With PET-MAD-S 1.6 (machine-learned potential), we obtain for YBaSe2F (space group P4/mmm) a formation energy of -2.90 eV per atom.
Calculations on Al5P2Sb2As (space group P1) with PBEsol yield a formation energy of -0.34 eV per atom.
Calculations on In3Ga2P2As3 (space group R3m) with MACE-MPA-0 (machine-learned potential) yield a formation energy of -0.26 eV per atom.
Calculations on NiHfAs (space group P63/mmc) with r2SCAN yield a formation energy of -0.83 eV per atom.